DFT results

Calculations on SnPtAg2 in F-43m with MACE-MPA-0 (machine-learned potential) yield a lowest optical-branch frequency at the BZ center (negative for an imaginary mode) of 79.41 cm-1.
With PET-OMat-S+D3(BJ) (machine-learned potential), we obtain for Zn2HgBeTe4 in I-42m a volume per atom of 28.0 Å³ per atom.